Calculated properties

## cubic diamond (C), cadmium on a lattice site, charge +1, spin 3/2, about Td symmetry, nucleus: C with 4 C at 1.54 to 1.56 Å, 2.55 Å from the atom with the most spin, mean of 12 alike
PBEsol on HSE06 geometries results
¹³C Fermi contact term a: 2.30 MHz
¹³C anisotropic hyperfine parameter b (A∥ = a + 2b): -0.35 MHz
spin-up minus spin-down electron count in the atom's Voronoi cell: 0.013 electrons

## β-SiC, platinum on the silicon site, 3C polytype, charge +1, spin 1/2, about C1 symmetry, nucleus: C with 3 Si at 1.86 to 1.89 Å and 1 Pt at 2.03 Å, 2.03 Å from the atom with the most spin
DD-PBE0 on HSE06 geometries results
¹³C Fermi contact term a: 25.8 MHz
¹³C anisotropic hyperfine parameter b (A∥ = a + 2b): 21.2 MHz
spin-up minus spin-down electron count in the atom's Voronoi cell: 0.214 electrons